Simulation summary

Y2CuZn4Ga3 in P-4m2 by DFT (PBEsol) -> density of states within about 0.4 eV of the Fermi energy 0.356 states/eV per atom
trigonal Mg3Y3AuAgCu in P3, neutral boron interstitial, 27-site supercell by DFT (LDA) -> density of states within about 0.4 eV of the Fermi energy 0.758 states/eV per atom